Crystal & System & Method & Remark & Result \\
\hline
Be–Mn pair (neutral atoms, isolated) & zero of energy at infinitely separated atoms, lowest electronic state obtained & scalar-relativistic PBE0 & not checked against measurements & interaction energy (0.35 Å apart) 616.8 eV; interaction energy (0.4 Å apart) 438.2 eV; interaction energy (0.45 Å apart) 322.1 eV; interaction energy (0.5 Å apart) 242.6 eV; interaction energy (0.6 Å apart) 141.1 eV; interaction energy (0.7 Å apart) 81.93 eV \\
an isolated pair of neutral He and Ni atoms & lowest electronic state found, relative to the separate atoms & scalar-relativistic Hartree-Fock & not checked against measurements & interaction energy (0.05 Å apart) 11069.5 eV; interaction energy (0.07 Å apart) 6966.7 eV; interaction energy (0.1 Å apart) 4099.5 eV; interaction energy (0.125 Å apart) 2877.5 eV; interaction energy (0.15 Å apart) 2117.5 eV; interaction energy (0.2 Å apart) 1237.4 eV \\
Ca–Te pair (neutral atoms, isolated) & zero of energy at infinitely separated atoms, lowest electronic state obtained & scalar-relativistic PBE0 & not checked against measurements & interaction energy (0.25 Å apart) 10668.0 eV; interaction energy (0.3 Å apart) 6967.9 eV; interaction energy (0.35 Å apart) 4700.0 eV; interaction energy (0.4 Å apart) 3302.6 eV; interaction energy (0.45 Å apart) 2403.4 eV; interaction energy (0.5 Å apart) 1802.2 eV \\
Nb–Os pair (neutral atoms, isolated) & zero of energy at infinitely separated atoms, lowest electronic state obtained & scalar-relativistic MP2 & not checked against measurements & interaction energy (0.9 Å apart) 372.7 eV; interaction energy (1 Å apart) 219.8 eV \\
F–Ga pair (neutral atoms, isolated) & zero of energy at infinitely separated atoms, lowest electronic state obtained & scalar-relativistic r2SCAN & not checked against measurements & interaction energy (0.45 Å apart) 749.5 eV; interaction energy (0.5 Å apart) 545.1 eV; interaction energy (0.6 Å apart) 306.3 eV; interaction energy (0.7 Å apart) 182.5 eV; interaction energy (0.8 Å apart) 111.2 eV; interaction energy (0.9 Å apart) 64.61 eV \\
Be–Ne pair (neutral atoms, isolated) & zero of energy at infinitely separated atoms, lowest electronic state obtained & scalar-relativistic CCSD(T) & not checked against measurements & interaction energy (2 Å apart) 0.662 eV; interaction energy (2.2 Å apart) 0.425 eV; interaction energy (2.4 Å apart) 0.260 eV; interaction energy (2.6 Å apart) 0.151 eV; interaction energy (2.8 Å apart) 0.083 eV; interaction energy (3 Å apart) 0.042 eV \\
an isolated pair of neutral I and Hf atoms & lowest electronic state found, relative to the separate atoms & scalar-relativistic Hartree-Fock & not checked against measurements; lacks spin-orbit coupling, which matters here & interaction energy (1.8 Å apart) 13.52 eV; interaction energy (2 Å apart) 4.664 eV; interaction energy (2.2 Å apart) 0.238 eV; interaction energy (2.4 Å apart) -1.825 eV \\
Mg–P pair (neutral atoms, isolated) & zero of energy at infinitely separated atoms, lowest electronic state obtained & scalar-relativistic PBE0 & not checked against measurements & interaction energy (0.9 Å apart) 70.22 eV; interaction energy (1 Å apart) 47.83 eV; interaction energy (1.1 Å apart) 33.65 eV; interaction energy (1.2 Å apart) 24.13 eV; interaction energy (1.3 Å apart) 17.39 eV; interaction energy (1.4 Å apart) 12.44 eV \\
an isolated pair of neutral Rb and Os atoms & lowest electronic state found, relative to the separate atoms & scalar-relativistic LDA & not checked against measurements & interaction energy (0.35 Å apart) 9523.3 eV; interaction energy (0.4 Å apart) 6543.9 eV; interaction energy (0.45 Å apart) 4608.7 eV; interaction energy (0.5 Å apart) 3273.1 eV; interaction energy (0.6 Å apart) 1721.1 eV; interaction energy (0.7 Å apart) 980.9 eV \\
an isolated pair of neutral Li and Sc atoms & lowest electronic state found, relative to the separate atoms & scalar-relativistic CCSD(T) & not checked against measurements & interaction energy (2.2 Å apart) 0.366 eV; interaction energy (2.4 Å apart) 0.153 eV \\
V–Zr pair (neutral atoms, isolated) & zero of energy at infinitely separated atoms, lowest electronic state obtained & scalar-relativistic CCSD(T) & not checked against measurements & interaction energy (0.9 Å apart) 178.9 eV; interaction energy (1 Å apart) 108.6 eV; interaction energy (1.1 Å apart) 65.37 eV; interaction energy (1.2 Å apart) 38.90 eV; interaction energy (1.3 Å apart) 22.32 eV; interaction energy (1.4 Å apart) 11.96 eV \\
N–Pt pair (neutral atoms, isolated) & zero of energy at infinitely separated atoms, lowest electronic state obtained & scalar-relativistic r2SCAN & not checked against measurements & interaction energy (0.2 Å apart) 8554.2 eV; interaction energy (0.25 Å apart) 5271.3 eV; interaction energy (0.3 Å apart) 3434.1 eV; interaction energy (0.35 Å apart) 2302.2 eV; interaction energy (0.4 Å apart) 1594.5 eV; interaction energy (0.45 Å apart) 1138.6 eV \\
Tc–Tl pair (neutral atoms, isolated) & zero of energy at infinitely separated atoms, lowest electronic state obtained & scalar-relativistic Hartree-Fock & not checked against measurements; lacks spin-orbit coupling, which matters here & interaction energy (1.8 Å apart) 13.18 eV; interaction energy (2 Å apart) 5.996 eV; interaction energy (2.2 Å apart) 2.751 eV; interaction energy (2.4 Å apart) 1.294 eV \\
an isolated pair of neutral As and Re atoms & lowest electronic state found, relative to the separate atoms & scalar-relativistic PBE0 & not checked against measurements & interaction energy (0.8 Å apart) 495.1 eV; interaction energy (0.9 Å apart) 302.6 eV \\
Ni–Y pair (neutral atoms, isolated) & zero of energy at infinitely separated atoms, lowest electronic state obtained & scalar-relativistic PBE0 & not checked against measurements & interaction energy (1.2 Å apart) 36.91 eV; interaction energy (1.3 Å apart) 21.46 eV; interaction energy (1.4 Å apart) 11.96 eV; interaction energy (1.5 Å apart) 6.113 eV; interaction energy (1.6 Å apart) 2.583 eV; interaction energy (1.8 Å apart) -0.756 eV \\
K–Ta pair (neutral atoms, isolated) & zero of energy at infinitely separated atoms, lowest electronic state obtained & scalar-relativistic Hartree-Fock & not checked against measurements; lacks spin-orbit coupling, which matters here & interaction energy (1.6 Å apart) 16.45 eV; interaction energy (1.8 Å apart) 8.442 eV; interaction energy (2 Å apart) 4.593 eV; interaction energy (2.2 Å apart) 2.718 eV; interaction energy (2.4 Å apart) 1.742 eV; interaction energy (2.6 Å apart) 1.051 eV \\
Ca–Sr pair (neutral atoms, isolated) & zero of energy at infinitely separated atoms, lowest electronic state obtained & scalar-relativistic ωB97M-V & not checked against measurements & interaction energy (0.6 Å apart) 796.5 eV; interaction energy (0.7 Å apart) 501.4 eV; interaction energy (0.8 Å apart) 325.4 eV; interaction energy (0.9 Å apart) 213.9 eV; interaction energy (1 Å apart) 142.7 eV; interaction energy (1.1 Å apart) 98.78 eV \\
an isolated pair of neutral Rh and Te atoms & lowest electronic state found, relative to the separate atoms & scalar-relativistic PBE0 & not checked against measurements & interaction energy (1.4 Å apart) 43.61 eV; interaction energy (1.5 Å apart) 26.88 eV; interaction energy (1.6 Å apart) 15.88 eV; interaction energy (1.8 Å apart) 4.192 eV; interaction energy (2 Å apart) -0.635 eV; interaction energy (2.2 Å apart) -2.387 eV \\
Ne–Au pair (neutral atoms, isolated) & zero of energy at infinitely separated atoms, lowest electronic state obtained & scalar-relativistic Hartree-Fock & not checked against measurements & interaction energy (2 Å apart) 1.702 eV; interaction energy (2.2 Å apart) 0.905 eV; interaction energy (2.4 Å apart) 0.495 eV; interaction energy (2.6 Å apart) 0.277 eV; interaction energy (2.8 Å apart) 0.157 eV \\
Rb–La pair (neutral atoms, isolated) & zero of energy at infinitely separated atoms, lowest electronic state obtained & scalar-relativistic MP2 & not checked against measurements & interaction energy (2.6 Å apart) 1.201 eV; interaction energy (2.8 Å apart) 0.450 eV; interaction energy (3 Å apart) 0.335 eV; interaction energy (3.25 Å apart) 0.100 eV \\
Mn–Se pair (neutral atoms, isolated) & zero of energy at infinitely separated atoms, lowest electronic state obtained & scalar-relativistic CCSD(T) & not checked against measurements & interaction energy (0.4 Å apart) 2716.0 eV; interaction energy (0.45 Å apart) 1892.1 eV; interaction energy (0.5 Å apart) 1362.8 eV; interaction energy (0.6 Å apart) 770.3 eV; interaction energy (0.7 Å apart) 463.3 eV; interaction energy (0.8 Å apart) 283.5 eV \\
an isolated pair of neutral Ne and K atoms & lowest electronic state found, relative to the separate atoms & scalar-relativistic Hartree-Fock & not checked against measurements & interaction energy (2.6 Å apart) 0.203 eV; interaction energy (2.8 Å apart) 0.141 eV; interaction energy (3 Å apart) 0.107 eV \\
S–Rh pair (neutral atoms, isolated) & zero of energy at infinitely separated atoms, lowest electronic state obtained & scalar-relativistic PBE0 & not checked against measurements & interaction energy (0.6 Å apart) 751.3 eV; interaction energy (0.7 Å apart) 455.6 eV; interaction energy (0.8 Å apart) 279.7 eV; interaction energy (0.9 Å apart) 167.1 eV; interaction energy (1 Å apart) 99.32 eV; interaction energy (1.1 Å apart) 59.20 eV \\
an isolated pair of neutral Ga and Re atoms & lowest electronic state found, relative to the separate atoms & scalar-relativistic ωB97M-V & not checked against measurements; lacks spin-orbit coupling, which matters here & interaction energy (1.6 Å apart) 11.69 eV; interaction energy (1.8 Å apart) 3.965 eV; interaction energy (2 Å apart) 0.854 eV; interaction energy (2.2 Å apart) -0.305 eV \\
B–Cl pair (neutral atoms, isolated) & zero of energy at infinitely separated atoms, lowest electronic state obtained & scalar-relativistic MP2 & not checked against measurements & interaction energy (0.7 Å apart) 102.0 eV; interaction energy (0.8 Å apart) 64.12 eV; interaction energy (0.9 Å apart) 37.66 eV; interaction energy (1 Å apart) 20.29 eV; interaction energy (1.1 Å apart) 9.369 eV; interaction energy (1.2 Å apart) 2.692 eV \\
Ag–Sb pair (neutral atoms, isolated) & zero of energy at infinitely separated atoms, lowest electronic state obtained & scalar-relativistic PBE0 & not checked against measurements & interaction energy (0.8 Å apart) 667.3 eV; interaction energy (0.9 Å apart) 420.5 eV; interaction energy (1 Å apart) 272.2 eV; interaction energy (1.1 Å apart) 177.3 eV; interaction energy (1.2 Å apart) 113.9 eV; interaction energy (1.3 Å apart) 73.03 eV \\
an isolated pair of neutral K and Ir atoms & lowest electronic state found, relative to the separate atoms & scalar-relativistic PBE0 & not checked against measurements & interaction energy (0.3 Å apart) 8388.2 eV; interaction energy (0.35 Å apart) 5623.0 eV; interaction energy (0.4 Å apart) 3878.1 eV; interaction energy (0.45 Å apart) 2730.5 eV; interaction energy (0.5 Å apart) 1969.5 eV; interaction energy (0.6 Å apart) 1095.4 eV \\
C–K pair (neutral atoms, isolated) & zero of energy at infinitely separated atoms, lowest electronic state obtained & scalar-relativistic CCSD(T) & not checked against measurements & interaction energy (0.1 Å apart) 8560.4 eV; interaction energy (0.125 Å apart) 6026.1 eV; interaction energy (0.15 Å apart) 4466.6 eV; interaction energy (0.2 Å apart) 2684.8 eV; interaction energy (0.25 Å apart) 1715.6 eV; interaction energy (0.3 Å apart) 1142.5 eV \\
Ne–Ti pair (neutral atoms, isolated) & zero of energy at infinitely separated atoms, lowest electronic state obtained & scalar-relativistic r2SCAN & not checked against measurements & interaction energy (0.125 Å apart) 10901.9 eV; interaction energy (0.15 Å apart) 7946.6 eV; interaction energy (0.2 Å apart) 4571.1 eV; interaction energy (0.25 Å apart) 2849.4 eV; interaction energy (0.3 Å apart) 1905.5 eV; interaction energy (0.35 Å apart) 1349.6 eV \\
Co–Bi pair (neutral atoms, isolated) & zero of energy at infinitely separated atoms, lowest electronic state obtained & scalar-relativistic r2SCAN & not checked against measurements; r2SCAN's free Co atom has a configuration that isn't the lowest in CCSD(T); lacks spin-orbit coupling, which matters here & interaction energy (1 Å apart) 195.1 eV; interaction energy (1.1 Å apart) 124.6 eV; interaction energy (1.2 Å apart) 79.11 eV; interaction energy (1.3 Å apart) 50.71 eV; interaction energy (1.4 Å apart) 32.81 eV; interaction energy (1.5 Å apart) 20.76 eV \\
Si–Te pair (neutral atoms, isolated) & zero of energy at infinitely separated atoms, lowest electronic state obtained & scalar-relativistic MP2 & not checked against measurements & interaction energy (1.2 Å apart) 54.91 eV; interaction energy (1.3 Å apart) 36.49 eV; interaction energy (1.4 Å apart) 23.34 eV; interaction energy (1.5 Å apart) 13.91 eV; interaction energy (1.6 Å apart) 7.214 eV; interaction energy (1.8 Å apart) -0.550 eV \\
Si–Fe pair (neutral atoms, isolated) & zero of energy at infinitely separated atoms, lowest electronic state obtained & scalar-relativistic Hartree-Fock & not checked against measurements & interaction energy (0.2 Å apart) 7006.0 eV; interaction energy (0.25 Å apart) 4484.4 eV; interaction energy (0.3 Å apart) 2941.5 eV; interaction energy (0.35 Å apart) 1985.7 eV; interaction energy (0.4 Å apart) 1390.5 eV; interaction energy (0.45 Å apart) 1006.2 eV \\